Formula, System, Method, Remark, ⁶⁷Zn quadrupolar coupling constant C_Q [MHz]
low-density amorphous structure of InGaZnO4 at 5.24 grams per cubic centimetre, "Zn atom (bonded to 4 O; 2.74 Å from the defect) at an O vacancy holding two H (charge 0; as two H on metals; the missing O was bonded to 1 In, 1 Ga and 1 Zn; nearest metals Ga at 1.7 Å, Zn at 1.8 Å, In at 2.7 Å, Zn at 2.8 Å and In at 3.5 Å)", LAK on r²SCAN geometries, such values missed their lab check; a learned potential made the glass, 30.8